At the SCAN+rVV10 level, Bi substituting for vanadium (Bi_V) (next to 6 S) in MoVS3Se in P3m1 (1 out of 6) shows an electronic density of states near the Fermi level (within about 0.4 eV) of 0.154 states/eV per atom, a spin polarisation of the electronic states near the Fermi level of 25.63 %, a M_tot per cell of 4.088 Bohr magnetons and a highest spin moment of any atom of 1.116 Bohr magnetons.
At the HLE16 level, Bi substituting for Ge (Bi_Ge) (site 2 of 2) in MgSnGe2O6 in R3 (1 out of 8) (remark: doubtful) shows a M_tot per cell of 0.993 Bohr magnetons.
At the PBEsol+DMFT level, MgLa2MnO6 in R-3 shows a maximum long-time d-shell magnetic moment in the paramagnetic phase of 2.919 Bohr magnetons and a largest instantaneous d-shell moment m_inst of 3.122 Bohr magnetons.
According to DFT-PBEsol, a neutral Pd-on-Bi antisite defect (Pd_Bi) in Bi2Pd in Fm-3m (24 atoms/cell) has an electronic density of states near the Fermi level (within about 0.4 eV) of 0.475 states/eV per atom.
At the DFT-r2SCAN level, Se substituting for C (Se_C) (site 5 of 5) in SiC (silicon carbide) in P3m1 (1 out of 20) shows an energy of substitution of 4.1 eV.
According to DFT-r2SCAN, the Pt3Cu (10-10) surface in R-3m (3.9 Å thick) has an E_surf of 1.9 J/m^2.
At the PET-OMat-S (machine-learned potential) level, Cu substituting for In (Cu_In) (6-fold site) in In3Se4 in R-3m (1 out of 12) (remark: doubtful: it includes the strain energy of another functional's geometry) shows an energy of substitution of 0.7 eV.
According to PET-OMAD-S (machine-learned potential), a neutral Cu-on-Sc antisite defect (Cu_Sc) in ScNi4Cu in F-43m (pure-element reservoirs, 24-atom supercell) has a formation energy of 3.1 eV.